Q: What does HSE06 give for W2Mo2Se7Te in Cm, No. 8?
A: The calculated widest gap in the density of states around E_F is 1.388 eV and the calculated HOMO-LUMO energy gap ΔE_HL is 1.388 eV.

Task: estimate the MACE-MPA-0 (machine-learned potential) result for the neutral lithium interstitial (Li_i) in Ba2OI2 in Ibam, No. 72 (30-atom simulation cell, with respect to the elemental phases).
Answer: energy of formation 0.92 eV

Q: What does AM05 give for a thin (100)-oriented layer of hafnium oxide (HfO2) (thickness of about 10 Å, with substitution of the outermost O by Se)?
A: The ionization energy is 5.26 eV.

Task: estimate the GFN1-xTB (tight binding) result for a neutral silicon vacancy defect (Vac_Si) (3-fold site) in silicon carbide (SiC) in C2/m, No. 12 (supercell of 48 atoms).
Answer: calculated HOMO-LUMO energy gap ΔE_HL 0.000 eV

Q: What does r²SCAN+D3(BJ) give for a 2D sheet of NbWS2Te2 in Cm, No. 8 (number of layers: 2) (remark: doubtful)?
A: The WF is 4.91 eV.

Task: estimate the PBE+D3(BJ) result for WVS2Te2 in P-6m2, No. 187.
Answer: a-axis length 3.267 Å and unit cell dimension c 13.07 Å

Task: estimate the r²SCAN result for substitutional rubidium on the barium site (Rb_Ba) in double perovskite Ba2NaOsO6 (1 out of 8) (remark: doubtful: it includes the strain energy of another functional's geometry).
Answer: substitution energy E_sub 3.29 eV

Q: What does PBEsol give for ScGa2In3N6 in C2/m, No. 12?
A: The volume is 11.3 Å3/atom.